| compound | case | functional | remark | core-level C 1s binding energy (from the vacuum level of the adsorbate-free surface, calibrated to one measured line) [eV] |
|---|---|---|---|---|
| SiO2 (amorphous, Si-CH3 coverage 4.1 nm⁻²) | surface C atom (bonded to 3 H, and to O of the adsorbate; 2.7 Å above the adsorbate-free surface's top heavy atom) beside reacted RuO4 (turned into CH3O4Ru (with CH3 from the slab, on Si)), adsorption density 0.69 nm⁻² | PBEsol ΔSCF on r2SCAN+rVV10 geometries | its lab check passed, but had no case like this; one small patch, and a learned potential made the glass; other products may be lower | 291.46 |